Computed values

r²SCAN with HSE06 band edges predicts that interstitial Si in NaCaSiO3(OH) [P21] (in the growth that favours it most) has an E_form (E_F at midgap) of 8.22 eV. r²SCAN with HSE06 band edges gives Co replacing Hf in HfV2O7 [Pa-3] (remark: further charges may be stable) a no. of unpaired e⁻ (charge +2) of 3, a no. of unpaired e⁻ (charge +1) of 2, a no. of unpaired e⁻ (charge -1) of 0.00 and a no. of unpaired e⁻ (charge -2) of 3. HSE gives the F-C pair (F(O)–C(Al)) in α-Al2O3 (remark: C_Al–F_O(-3) has rearranged away from the named sites; C_Al–F_O can rearrange into a lower defect) a metastable (−2/−3) CTL above the VBM of 5.35 eV and a metastable (−2/−3) CTL below the CBM of 2.76 eV. HSE gives an orthorhombic KCdF3(001) slab [Pnma] (2 F termination above F, from the bulk band edges) an ionization energy of 8.3 eV. HSE predicts that a random mixed crystal of Zn0.25Mg0.75Te [P6_3mc] has a calculated E_g of 3.0 eV. r²SCAN gives a Sr4RhO6(02-21) slab [R-3c] (O termination above O, Sr2O (out of Sr2O2) and O, from the bulk band edges) an ionization energy of 3.9 eV. HSE predicts that diffusion of the S(O)-v(O) complex in bixbyite In2O3 (doubly positive) (remark: this method missed its lab check) has an E_mig for diffusion in three dimensions of 2.32 eV. r²SCAN gives La4Co3MnO12 [P-1] a magnetic moment of 0.5 μB/atom. r²SCAN with HSE06 band edges predicts that a missing Ca atom in K2NiF4-type Ca2GeO4 has a ZPL of the conduction-band-to-defect transition (initial charge state -1) of 3.71 eV, a lattice reorganization energy λ (e⁻ capture, initial q = -1) of 1.51 eV, an average phonon energy for electron capture in charge state -1 of 52 meV, a lower bound on the electron–phonon coupling strength (Huang–Rhys S) for electron capture at defect charge -1 of 28.9, a classical CC-diagram barrier to nonradiative electron trapping by a defect of charge -1 of 0.79 eV and an emission maximum assuming radiative electron capture by a center of charge -1 of 2.19 eV. r²SCAN with HSE06 band edges gives C replacing P in Na2Ge3P3 [C2/m] (most favourable growth environment for this defect, position 4i, (x, y, z) = (0.37, 0, 0.44)) (remark: further charges may be stable) an E_form (E_F at midgap) of 2.06 eV. r²SCAN predicts that the Lu-Ca pair (Lu(Hf)–Ca(Hf)) in monoclinic HfO2 (remark: the host may rearrange around Ca_Hf–Lu_Hf(-1); the host may rearrange around Ca_Hf(0)) has a complex binding energy for (Ca(Hf)–Lu(Hf))′ from Ca(Hf)× + Lu(Hf)′ (> 0 is attractive) of 0.43 eV. r²SCAN with HSE06 band edges predicts that an interstitial H atom in dolomite-type MgSn(BO3)2 has a (+1/−1) CTL above the VBM of 4.47 eV and a (+1/−1) CTL below the CBM of 1.37 eV. HSE predicts that a CaMnP2O7(110) slab [P-1] (2 O termination above Mn, from the bulk band edges) has an electron affinity (EA) of 1.9 eV. HSE gives F on O's site in M-type LuTaO4 [C2/c] (site 8f at 0.16 0.29 0.66) a (+1/0) CTL above the VBM of 4.75 eV, a (+1/0) CTL below the CBM of 0.97 eV, a (0/−1) CTL above the VBM of 4.92 eV and a (0/−1) CTL below the CBM of 0.80 eV. r²SCAN predicts that a Ta3Mo5(013) slab [Immm] (Ta termination above Ta and Mo and, on the other side, Ta termination above Mo) has a mean surface excess energy per unit area of 3.53 J m⁻² and an average tensile surface stress (τ_11 + τ_22)/2 of 2.3 N/m. HSE predicts that a C3H6MnN4O4(110) slab [Pca2_1] (H termination above H3O, from the bulk band edges) has an ionization energy of 6.7 eV.